Simulation summary

anatase cell of 8 TiO2 units with 2 Ga and 1 W occupying Ti positions, lowest-energy arrangement identified, unstressed, Cm, a ≤ b in the ideal anatase setting by PBEsol on r2SCAN+rVV10 geometries (remark: not checked against measurements) → mean Z*aa(W) 6.72 e, average Born effective charge of W along the b axis 6.94 e, average Born effective charge of W along the c axis 7.47 e, mean Z*aa(O) -2.88 e, average Born effective charge of O along the b axis -2.86 e, average Born effective charge of O along the c axis -2.57 e
anatase cell of 16 TiO2 units with 2 Sc and 1 W occupying Ti positions, most stable configuration found, cell and ions fully relaxed, P-4m2 symmetry, ideal anatase axes (a ≤ b) by PBEsol on r2SCAN+rVV10 geometries (remark: not checked against measurements; functionals give different space groups) → mean Z*aa(W) 6.85 e, average Born effective charge of W along the b axis 6.85 e, average Born effective charge of W along the c axis 7.48 e, mean Z*aa(O) -3.13 e, average Born effective charge of O along the b axis -3.13 e, average Born effective charge of O along the c axis -2.72 e